Calculations on W3MoSi8 (space group No. 65) with DFT (PBE) yield an E_form of -0.37 eV per atom.
With DFT (PBEsol), we obtain for a neutral vanadium vacancy in tetragonal scheelite bismuth vanadate (space group No. 88) (24-atom supercell) a net spin magnetisation per cell of 0.998 Bohr magnetons and a largest on-site spin moment of 0.147 Bohr magnetons.
With DFT (PBE), we obtain for BaCuP (11-20) (space group No. 194) (thickness t = 6.1 Å) (remark: doubtful: it includes the strain energy of another functional's geometry) a γ_surf of 0.80 J m-2.
Calculations on a (110)-cut slab of Li2GaPTe (approximately 10 Å thick, indexed in the ordered unit cell, with Ag on the outermost Li sites) with revPBE (remark: doubtful) yield a near-Fermi-level density of states (DOS, window half-width ≈ 0.2 eV) of 0.329 states/eV per atom.
Calculations on the (010) surface of RuNiGe2 (space group Pmc21) (6.2 Å film) with MACE-MPA-0 (machine-learned potential) yield a γ_surf of 2.11 J m-2.
With DFT (PBEsol), we obtain for an Al atom occupying a Si lattice site (next to 6 Ni, 1 Pt and 6 Si) in PtNi3Si4 (space group No. 146) (doped with 12.5% aluminum) a near-Fermi-level density of states (DOS, window half-width ≈ 0.4 eV) of 0.358 states/eV per atom.
With PW91, we obtain for TiV3O8 (space group No. 10) a near-Fermi-level density of states (DOS, window half-width ≈ 0.4 eV) of 0.449 states/eV per atom, an electron spin polarization in an energy window around E_F of 86.91 % and a largest on-site spin moment of 1.119 Bohr magnetons.
With PET-OMat-S (machine-learned potential), we obtain for MgLiBi (space group No. 216) an E_form of -0.25 eV per atom.
Calculations on a Zn atom occupying a Ga lattice site in InGaN2 (space group No. 156) (site fraction 1/9) with DFT (PBE) yield a substitution energy E_sub of 2.00 eV.
Calculations on a neutral Hg-on-Se antisite defect in Cd2HgS2Se (space group No. 156) (+1.6% biaxial strain in the (0001) plane of the ordered structure, 24-atom supercell) with hybrid DFT (HSE06) yield a calculated maximum gap around the Fermi energy of 1.333 eV and a calculated occupied-unoccupied gap of 0.063 eV.
Calculations on MgZnSe2 (space group P3m1) with DFT (PBEsol) yield a m_e* of 0.13 m_e.
Calculations on GaAl3SbAs3 (space group Pm) with DFT (r2SCAN) yield a calculated E_g of 0.67 eV.
Calculations on ScAlN2 (001) (space group No. 141) (thickness t = 6.3 Å) with rev-vdW-DF2 (remark: doubtful: it includes the strain energy of another functional's geometry) yield a γ_surf of 1.62 J m-2.
Calculations on Ni2InSb (100) (space group No. 31) (thickness t = 7.7 Å) with DFT (PBEsol) yield a γ_surf of 1.25 J m-2.
With DFT (PBE), we obtain for P substituting for Si (site 8 of 8) in Si8C7Ge (space group Pm) (3.12% P) a near-Fermi-level density of states (DOS, window half-width ≈ 0.4 eV) of 0.121 states/eV per atom.
With DFT (r2SCAN), we obtain for Cd3Hg2SeTe4 (100) (space group No. 119) (thickness t = 7.0 Å) (remark: doubtful: it includes the strain energy of another functional's geometry) a γ_surf of 0.26 J m-2.